At the r²SCAN + SOC level, valence-band holes in Ga2BaO4 in Ama2 shows a Seebeck coefficient at 600 K (doping 1e+18 per cm³) of 801 μV/K, a Seebeck coefficient at 600 K (doping 1e+19 per cm³) of 602 μV/K, a Seebeck coefficient at 600 K (doping 1e+20 per cm³) of 405 μV/K and a Seebeck coefficient at 600 K (doping 1e+21 per cm³) of 213 μV/K.

At the DFT (r2SCAN) level, GaInCu2Se4 in I-42m (for T = 300 K) shows a lattice thermal conductivity (a) of 7.2 W/(m K), a lattice thermal conductivity (b) of 7.2 W/(m K) and a lattice thermal conductivity (c) of 6.3 W/(m K).

According to r²SCAN+rVV10, Hf2Ba3Se7 in I4/mmm (remark: without LO-TO splitting) has a top optical phonon of 232 cm-1.

At the DFT (r2SCAN) level, CoYC in P4_2/mmc (for T = 600 K) (remark: metallic, and in good metals electrons carry most of the heat; the lattice part leaves out scattering by electrons, so may be too high) shows a lattice thermal conductivity (a) of 22 W/(m K), a lattice thermal conductivity (b) of 22 W/(m K) and a lattice thermal conductivity (c) of 7.1 W/(m K).